When one impact of a neutral 25 eV He atom on fluorinated monoclinic HfO2(-111), with 18.3 F per nm² (incident along the normal, on a line that passes 1.14 Å from F 1.0 Å above the top and 1.30 Å from Hf 0.5 Å below the top, slab at 0 K) is calculated with r2SCAN molecular dynamics (remark: the total energy wasn't well conserved; one trajectory, not a mean), the highest recoil energy among the slab's oxygen atoms is 3.24 eV, the highest recoil energy among the slab's hafnium atoms is 0.51 eV and the highest recoil energy among the slab's fluorine atoms is 1.01 eV.